DFT results

| crystal | symmetry | system | functional | remark | electron work function (the lower of its 2 distinct values) [eV] | electron work function (the higher of its 2 distinct values) [eV] |
|---|---|---|---|---|---|---|
| zirconium nitride | No. 225 | (111) face, 15.9 Å thick slab, stepped cut, 6.49 × 6.49 Å surface cell, γ = 60° | r²SCAN | r2SCAN probably overstates the clean faces' magnetism | 3.0 | 4.3 |